{"formula": "sodalite-type Sr4Al6O12S", "xc": "r²SCAN", "r2SCAN phonon thermal conductivity in the a direction at 300 K from Boltzmann transport theory [W/(m K)]": 1.79, "component of the lattice thermal conductivity tensor along b at 300 K (DFT-r2SCAN, BTE) [W/(m K)]": 1.79, "phonon thermal conductivity along the c axis at 300 K from r2SCAN Boltzmann transport calculations [W/(m K)]": 1.79, "thermal-conductivity-weighted median phonon mean free path at 300 K from r2SCAN BTE calculations [nm]": 2.4, "average lattice thermal conductivity κ_L at 300 K without isotope scattering (Boltzmann transport equation, r2SCAN) [W/(m K)]": 1.81, "relative weight of four-phonon processes in the scattering of heat-conducting phonons at 300 K (r2SCAN Boltzmann transport) [%]": 24.5}
{"formula": "cubic double perovskite Pb2MgWO6(311) surface", "xc": "r²SCAN", "remark": "perhaps lowered by a distortion", "surface formation energy [J/m²]": 0.79}
{"formula": "Mg2In2Se5", "sg": "#164", "case": "compare: mixture", "xc": "LDA against the same mixture relaxed again", "ΔE_LDA vs. competing-phase mixture [meV/atom]": -3}
{"formula": "CaCu3O4", "sg": "#223", "xc": "r2SCAN+U", "volume per atom [A^3/atom]": 10.7}
{"formula": "Ca5V3O13", "sg": "#176", "xc": "r²SCAN", "formation energy per atom [eV atom⁻¹]": -3.02}
{"formula": "CuRuO4", "sg": "#13", "xc": "r²SCAN", "largest local moment [μB]": 1.01, "μ_0M_s [T]": 0.19, "absolute DOS spin polarization at E_F [%]": 99}
{"formula": "anatase TiO2", "sg": "I41/amd", "lab value": "formation enthalpy -939.7 kJ/mol, or -3.246 eV/atom (anatase, 298 K)", "xc": "r2SCANh", "formation energy per atom [eV atom⁻¹]": -3.37}
{"formula": "Ga4SnSb2S", "sg": "#121", "xc": "r2SCAN+rVV10", "net magnetic moment μ [μB/atom]": 0.00}